{"compound": "amorphous InZnO_x (In/Zn = 1/2)", "system": "Zn atom (bonded to 4 O; 2.50 Å from the defect) at interstitial H (charge -1; as a hydroxyl; nearest metals Zn at 2.4 Å, Zn at 2.5 Å, Zn at 2.5 Å, Zn at 2.5 Å and In at 3.1 Å)", "method": "DFT (r2SCAN)", "remark": "not checked against measurements; a learned potential made the glass; it may ionize in a larger cell; metals trap two of the electrons, and in HSE06 such forms are almost never as stable as charge +1; includes a lasting rearrangement of the glass; without the cell's charged background, about 0.2 eV higher per unit of positive charge; with the core hole its sign may differ", "initial-state Zn 1s core-level shift (CLS) from the mean Zn binding energy in the defect-free film [eV]": 0.20, "initial-state Zn 1s core-level binding energy shift relative to the same atom in the defect-free structure [eV]": 0.14}
{"compound": "zircon-type HfSiO4", "system": "germanium at the hafnium position, charge +1, spin 1/2, about C1 symmetry, nucleus: O with 1 Si at 1.67 Å and 1 Hf at 2.16 Å, with the most spin", "method": "hybrid DFT (HSE06)", "principal component of A(¹⁷O) with the smallest absolute value [MHz]": 66.0, "¹⁷O principal hyperfine coupling constant (middle by magnitude) [MHz]": 67.0, "largest-magnitude principal value of the ¹⁷O hyperfine tensor [MHz]": -278, "core-polarization contribution to the ¹⁷O isotropic hyperfine coupling constant [MHz]": 96.6}